Si substituting for Al (next to 3 Sb and 1 Se) in Al5Sb3Se3 (Pmm2) (10% Si) was studied in r2SCAN, where its lattice parameter a equals 4.212 Å, its lattice parameter b equals 12.43 Å, its lattice parameter c equals 5.961 Å, its average bond length at the dopant site (4 nearest neighbors) equals 2.571 Å and its relative change in mean atomic volume equals -0.189 %.
An atomically thin sheet of NbTe3 was studied in r2SCAN, where its lattice parameter a equals 3.673 Å, its lattice parameter b equals 8.672 Å and its geometric thickness (center to center of the outermost atoms) equals 4.470 Å.